First-principles data

## SF$_6$ on an amorphous SiO$_2$ film surface with [OH] = 4.1 nm⁻², molecularly adsorbed at 0.69 per nm²
r²SCAN+rVV10 results
remark: one small patch, and a learned potential made the glass; the surface is metastable, as it has a lower form
closest nonbonded contact between adsorbate F and surface Si: 3.28 Å
largest-magnitude change in S-F bond length on adsorption (signed): 0.022 Å

## oxygen vacancy (V_O) close to the interface between amorphous Al$_2$O$_3$ and amorphous In$_3$GaZn$_2$O$_8$, 0.4 Å into the amorphous Al2O3 from interface 1, total charge +2, reaction: H in the O vacancy + H on a nearby anion → the vacancy + H2
HISS results
remark: one path at one site in one model; may include a change elsewhere in the stack; not checked against measurements
energy barrier from the initial state to the transition state: 1.30 eV
activation energy of the reverse reaction: 1.27 eV
E$_{FS}$ − E$_{IS}$: 0.03 eV

## molybdenite (molybdenum disulfide) (space group P6$_3$/mmc, #194), Bi at the S position (Bi$_{\mathrm{S}}$)
r²SCAN+rVV10 with HSE06 band edges results
remark: this method missed its lab check
max. stable charge state q: 0.00 e
lowest stable charge state: -1 e

## elementary step SiCl$_2$F* + * → SiClF* + Cl* on TaSi$_2$(10-12) with Si termination
r²SCAN+rVV10//rev-vdW-DF2 results
remark: not checked against measurements
reaction energy for separately adsorbed reactants and products: -0.24 eV

## gaseous (SiF3)2O, name: hexafluorodisiloxane
r²SCAN-D4//ωB97X-D3(BJ) results
remark: this method's mean absolute error is over its lab check's limit; the ion is at best metastable
adiabatic electron affinity: 0.12 eV

## V_O at a (100) 180° domain wall in tetragonal PbTiO$_3$, strained to match SrTiO$_3$ in a and b, defect carrying charge +2 at (0, 0.5, 0.5) in units of the non-polar parent's lattice vectors, sheet density of one defect per 65 Å² of wall
LDA on r²SCAN+rVV10 geometries results
remark: not checked against measurements; uncorrected for its images' field, which can attract the wall
domain-wall binding energy of the defect (positive = bound): 0.327 eV
magnitude of the defect energy difference between the two domains: 0.002 eV

## amorphous InGaZnO4 (cooled at 270 K/ps), O atom (bonded to 1 Ga and 2 Zn; 3.78 Å from the defect) at an O vacancy (charge +2; the missing O was bonded to 2 In and 1 Zn; nearest metals Zn at 2.0 Å, In at 2.5 Å, In at 2.6 Å, Zn at 2.8 Å and Zn at 3.0 Å)
r²SCAN results
remark: not checked against measurements; a learned potential made the glass; includes a lasting rearrangement of the glass; without the cell's charged background, about 0.2 eV higher per unit of positive charge; with the core hole its sign may differ
initial-state oxygen 1s core-electron binding energy minus its mean value in the film without defects: -0.36 eV
initial-state ΔBE(O 1s) vs. the same atom without the defect: -0.26 eV

## gaseous SiN⁺, triplet, cation of: silicon mononitride
ωB97X-D3(BJ) results
zero-point energy: 0.051 eV
harm. freq.: 819 1/cm

## gallium phosphide, H interstitial (H$_{\mathrm{i}}$), charge 0, spin 1/2, about C3v symmetry, nucleus: P with 4 Ga at 2.36 to 2.37 Å, 2.37 Å from the atom with the most spin, mean of 3 alike
r²SCAN on HSE06 geometries results
remark: this charge is never the stable one; the isotropic part lacks core polarization
A$_{iso}$(³¹P): 79.2 MHz
³¹P anisotropic hyperfine coupling constant b (A∥ = a + 2b): 11.5 MHz

## gas-phase electron-impact dissociative ionization ClO$_3$F + e⁻ → ClO$_2$F⁺ (weakly bound complex) + O + 2e⁻
r²SCAN-D4//ωB97X-D3(BJ) results
remark: not checked against measurements
reaction threshold energy from thermochemistry at 0 K: 14.96 eV

## reaction Si$_3$H$_8$* + Br* → SiH$_3$SiH$_2$SiH$_2$* + HBr* on Si-terminated tetragonal MoSi$_2$(112)
RPBE//rev-vdW-DF2 results
transition-state energy relative to the separately adsorbed reactants: 1.54 eV

## the gas-phase dissociation RhCp(C2Me2)(CO)⁺ → Rh(C2Me2)(CO) + Cp⁺, C2Me2: 2-butyne
ωB97M-V//ωB97X-D3(BJ) results
remark: not checked against measurements
0 K dissociation energy: 5.01 eV

## near-interface V_O at the 4H-SiC(0001)/Al$_2$O$_3$ interface, 0.8 Å into the amorphous Al2O3 from interface 1, the Si face, (0001), of 4H-SiC against Al2O3, at a site bonded to 1 Al + 1 Si
TASK results
remark: one site in one model; a metastable level in HSE06; includes a wider rearrangement of the stack; the same calculation in HSE06 missed its lab check
+1/0 trap level above the valence band edge of 4H-SiC: 0.73 eV

## the reaction Ru(tmm)(CO)2* → Ru(tmm)(CO)* + CO* on Ru(10-15), tmm: trimethylenemethane
optB88-vdW//rev-vdW-DF2 results
remark: this method puts whole depositions too far uphill
reaction energy for separately adsorbed reactants and products: -0.36 eV

## ClF$_3$(ads) on bare cubic-phase TaN(100), distorted, coverage 0.65 per nm², reacted: split into Cl (on Ta) and 3 × F (on Ta), 3 Cl-F bonds opened
r²SCAN+rVV10 results
remark: the thin slab distorts; the surface is metastable, as it has a lower form
summed Bader charge over the original adsorbate atoms: -2.72 e
work function change upon adsorption: 1.19 eV

## Mo4 O11 (space group P2$_1$/c, #14)
RPBE//rev-vdW-DF2 results
remark: not checked against measurements; has imaginary modes; its phonons are doubtful
harmonic-phonon reaction free energy for formation from solid Mo and O$_2$ gas (200 °C, 1 bar): -1.541 eV per atom
harmonic-phonon reaction free energy for formation from solid Mo and O$_2$ gas (300 °C, 1 bar): -1.477 eV per atom
harmonic-phonon reaction free energy for formation from solid Mo and O$_2$ gas (400 °C, 1 bar): -1.413 eV per atom

## H-covered Si(111) with one adatom bound to each topmost Si, etch step (*Si)GeF3 + H2O(g) → *SiH + GeF3(OH)(g) (H2O breaking the last Ge-Si back bond), 1.15 nm² supercell
r²SCAN+rVV10 results
remark: its k-points omit Γ, so the gap may be too wide
lowest unoccupied eigenvalue of the reacted slab, referenced to the vacuum level, with no gas-phase products present: -3.62 eV

## 4H-silicon carbide (space group P6$_3$mc, #186), vacancy–H complex (V$_{\mathrm{Si}}$–H$_{\mathrm{i}}$), 4H polytype, charge -2, spin 1/2, on the quasi-cubic site of Si, about C1 symmetry, nucleus: Si with 4 C at 1.84 to 1.90 Å, 1.84 Å from the atom with the most spin
HSE06 results
remark: the isotropic part lacks core polarization
²⁹Si principal hyperfine coupling constant (smallest in magnitude): 28.9 MHz
²⁹Si A-tensor principal component of second-largest magnitude: 31.2 MHz
²⁹Si HF tensor principal value A$_{ii}$ (largest in magnitude): 33.7 MHz

## substitutional N on the O site in amorphous In-Ga-O (In:Ga = 1:1)
r²SCAN results
remark: a learned potential made the glass; not checked against measurements, and a related check on crystals missed
site-to-site standard deviation of the +1/-1 thermodynamic transition level: 0.34 eV
site-to-site spread (1σ) in the (+1/-1) defect level position above E$_v$: 0.35 eV

## O2 adsorbed on bare β-Si3N4(0001), coverage 0.67 per nm², intact
RPBE-D3//r²SCAN+rVV10 results
remark: not checked against measurements; the surface is metastable, as it has a lower form; at best metastable, as a reacted form is lower in r2SCAN+rVV10
binding energy to the surface (negative if bound): -0.96 eV

## Si$_{0.5}$Ge$_{0.5}$(100)-(2×1) with the dangling bond of every dimer atom saturated by one H, C atom (in C4F6; bonded to 2 C and F; one of 2 alike) of reacted hexafluorobutadiene (inserted into a surface Ge-Si bond), adsorbed at a surface density of 0.82 × 10¹⁴ per cm²
r²SCAN+rVV10 results
remark: one random arrangement of the alloy; other products may be lower
shortest C-C bond distance: 1.34 Å
length of the longest carbon–carbon bond: 1.48 Å
r(C-F): 1.34 Å
height above the topmost non-hydrogen atom of the adsorbate-free surface: 2.3 Å

## rutile tin dioxide, N at the O position (N$_{\mathrm{O}}$), charge 0, spin 1/2, about C2v symmetry, nucleus: Sn with 5 O at 2.05 to 2.08 Å and 1 N at 2.11 Å, 2.11 Å from the atom with the most spin, mean of 2 alike
PBEsol on HSE06 geometries results
remark: the isotropic part lacks core polarization
isotropic ¹¹⁹Sn hyperfine coupling constant A$_{iso}$: 352 MHz
anisotropic ¹¹⁹Sn hyperfine coupling constant b (A∥ = a + 2b): 8.02 MHz

## Pt(CH$_3$)$_2$(CO) adsorbed on Si-terminated PtSi(011) (axes b < a < c)
rev-vdW-DF2 results
remark: some starts fell apart, so it may be short-lived
shortest adsorbate-to-substrate Pt–Si bond distance: 2.36 Å
shortest platinum-platinum bond from adsorbate to surface: 2.89 Å
maximum Pt–C bond distance in the adsorbate: 2.17 Å
internal C-O bond length of the adsorbate: 1.15 Å

## amorphous ZrO2, reaction Zr-O + HCl → Zr-Cl + H-O of one molecule with one Zr-O bond, at one 2.02 Å bond picked as typical, with the attacked Zr bonded to 7 O, and the leaving O to 3 Zr at angles of 107° and 145° to the bond
r²SCAN+rVV10 results
remark: this method missed its lab check on reaction energies; a learned potential made the glass; other bonds change too; the search is unsure in glasses with a metal; the molecule falls apart with no barrier; the attacked bond doesn't fully break
Gibbs free energy of reaction at 25 °C with each gas at 1 bar: 1.62 eV
Gibbs free energy of reaction at 400 °C with each gas at 1 bar: 2.27 eV
Gibbs free energy of reaction at 900 °C with each gas at 1 bar: 3.11 eV

## gaseous RuF3, N$_2$ bath gas at 100 Pa, reactant at 10 Pa
unimolecular rate theory on ωB97M-V//PBE0-D3(BJ) results
remark: this method missed its lab check on main-group rates; spin-orbit coupling is treated only roughly
log10(k$_{max}$ / s⁻¹) for total one-step unimolecular decomposition at 100 °C, with k$_{max}$ an upper bound: -30.1
log10(k$_{max}$ / s⁻¹) for total one-step unimolecular decomposition at 200 °C, with k$_{max}$ an upper bound: -21.2
log10(k$_{max}$ / s⁻¹) for total one-step unimolecular decomposition at 300 °C, with k$_{max}$ an upper bound: -15.5
log10(k$_{max}$ / s⁻¹) for total one-step unimolecular decomposition at 400 °C, with k$_{max}$ an upper bound: -11.5

## isolated Ir adatom at an Sn-alloyed B-type step edge on Ir(111) (Sn in alternate edge sites)
RPBE results
remark: the same calculation in r2SCAN+rVV10 missed its lab check on barriers; the adatom is metastable, as it's lower once it enters or rearranges the surface; the added element's arrangement is assumed
terrace migration energy for hopping, upper terrace: 0.306 eV
edge-diffusion activation barrier at the lower step edge (hop mechanism): 0.792 eV
activation energy for hopping down over the step edge, starting at the upper edge: 0.798 eV
E$_{ES}$ (hopping), descent saddle relative to terrace saddle: 0.420 eV
descent saddle-point energy for the exchange mechanism, relative to the upper-edge adsorption site: 0.287 eV
E$_{ES}$ (exchange), descent saddle relative to terrace saddle: -0.091 eV

## CH$_3$O-covered Ni(111), 0.85 nm² surface supercell
r²SCAN+rVV10//rev-vdW-DF2 results
remark: not checked against measurements; the surface itself rearranges; at best metastable in rev-vdW-DF2; a forced packing, past saturation; its magnetic state may differ from rev-vdW-DF2's
adlayer formation energy per adsorbate at 11.8 nm⁻², from CH$_4$(g), H$_2$O(g) and H$_2$(g): 1.31 eV

## Ni on Se's site in free-standing monolayer 2H-MoSe2
rev-vdW-DF2 results
remark: not checked against measurements
formation energy when neutral (from fcc Ni and solid Se): 3.07 eV

## gas-phase reaction Hf(CH3O)3Cp + C6H5OH → Hf(OC6H5)(CH3O)3 + CpH, second reactant: a molecular model of a phenolic hydroxyl; surface modeled: an oxidised carbon mask, or a resist
PW6B95-D3(BJ)//ωB97X-D3(BJ) results
remark: not checked against measurements
enthalpy of reaction at 298 K: 6.0 kJ mol⁻¹

## Mo(110) with half a monolayer of O adsorbed at three-fold hollows in a (2×1) pattern, Hf atom (bonded to 4 O, and to 2 O of the surface) of intact adsorbed Hf(OMe)4, adsorbed at a surface density of 0.89 × 10¹⁴ per cm²
r²SCAN ΔSCF on r²SCAN+rVV10 geometries results
remark: its lab check passed, but had no case like this; its calibration, in a metal, may not carry over; less sure for a transition metal in a compound
Hf 4f7/2 core-electron binding energy (CEBE) from E$_F$ on a scale anchored to one measured line: 16.26 eV

## gaseous ZnEt(NMe2), name: (dimethylamido)(ethyl)zinc
ωB97M-V without VV10//ωB97X-D3(BJ) results
molecular dipole moment: 0.49 D

## gaseous PMe2(NCO)
PBE0-D3(BJ) results
μ: 3.08 D
E$_{HOMO}$: -6.79 eV
theoretical H-L gap: 6.44 eV
zero-point vibrational correction: 234.3 kJ mol⁻¹
standard molar entropy at 298 K: 360 J/(mol K)
ω of the strongest IR band (harmonic): 2378 1/cm